Simulation summary

rev-vdW-DF2 predicts that the reaction TiI4* → TiI3* + I* on Al-terminated γ-TiAl(110) precovered with 17.5 Al per nm² (A = 1.37 nm²) (remark: DFT didn't follow the whole path) has a TS Ti···I distance (bond cleavage) of 3.52 Å, a TS imaginary mode frequency with a frozen slab (absolute value) of 18 cm-1, a Bader charge on the adsorbate in the transition state (net) of -1.61 e and a ΔZPE‡ (forward) of 0.00 eV.